Calculated properties

formula; symmetry; case; method; remark; result; lab value
ordered Hg0.5Zn0.5Te; R3m; -; r2SCAN0; -; theoretical smallest direct gap 1.558 eV; -
ZrS2; Cmc21; -; r2SCAN+D3(BJ); -; volume 23 A^3/atom; -
AuRh; P-6m2; lattice fixed to that of IrRh; r2SCAN+SOC; -; total magnetic moment per atom 0.4 μB/atom; -
BaSi2; I41/amd; -; HSE; doubtful: it includes the strain energy of another functional's geometry; formation enthalpy -0.3 eV/atom; BaSi2 (Pnma): formation enthalpy -36.6 kcal/mol (298 K)
fluorite-type AuIn2; -; biaxial ε∥ = +1%, (110) plane; LDA; without LO-TO splitting; top zone-centre optical mode 138 1/cm; -
HfZrMoPt; P4mm; -; HSE; -; theoretical band gap 0.0 eV; -
HfZr3C2N2; Pmmm; -; r²SCAN; -; "e-ph coupling constant 0.480; average distance an electron travels between collisions at 300 K 8.801 nm"; -
La3GeSeS; C2; -; r2SCAN+SOC; -; volume 28 A^3/atom; -